First-principles data

| Compound | Space group | Method | Result | experiment |
|---|---|---|---|---|
| W15Pd3In2 | P4/mmm | DFT-r2SCAN | ρ 16.96 g/cm^3; formation energy with respect to competing phases 108 meV/atom; crystal binding energy relative to isolated atoms 6.87 eV atom⁻¹; total DOS at the Fermi energy 0.53 per eV per atom | - |
| spinel HgCr2O4 | - | r2SCAN+U+rVV10 | ρ 7.51 g/cm^3; formation energy with respect to competing phases 11 meV/atom | density 7540 kg/m³ (cubic F) |
| Na2C2 | Pnma | DFT-r2SCAN | ρ 1.78 g/cm^3; crystal binding energy relative to isolated atoms 4.20 eV atom⁻¹ | Na2C2 (I41/acd): density 1.575 g/cm³ (288 K) |
| ZrNi4Al8 | R-3m | DFT-r2SCAN | ρ 4.47 g/cm^3; formation energy with respect to competing phases 159 meV/atom; crystal binding energy relative to isolated atoms 4.55 eV atom⁻¹; total DOS at the Fermi energy 0.44 per eV per atom | - |
| BaNi2F6 | P-31m | r2SCAN+rVV10 | ρ 4.56 g/cm^3; formation energy with respect to competing phases 46 meV/atom; crystal binding energy relative to isolated atoms 4.84 eV atom⁻¹ | - |
| BaZn(BF4)F3 | P21/m | r2SCAN+rVV10 | ρ 4.58 g/cm^3; formation energy with respect to competing phases 39 meV/atom; crystal binding energy relative to isolated atoms 4.98 eV atom⁻¹ | - |
| CoFeGaO4 | Imma | r2SCAN+U | ρ 5.63 g/cm^3; formation energy with respect to competing phases 25 meV/atom | - |
| BiMnF6 | P42/m | r2SCAN+U+rVV10 | ρ 6.39 g/cm^3; formation energy with respect to competing phases 49 meV/atom | - |